DFT results

## low-density a-InGaZnO4 (ρ = 5.53 g/cm³), O atom (bonded to 1 Ga and 3 Zn at 1.88 to 2.07 Å), quenched structure 4, no defects
HSE06 on r2SCAN geometries results
remark: such values missed their lab check; a learned potential made the glass
quadrupole coupling C_Q of ¹⁷O: -2.74 MHz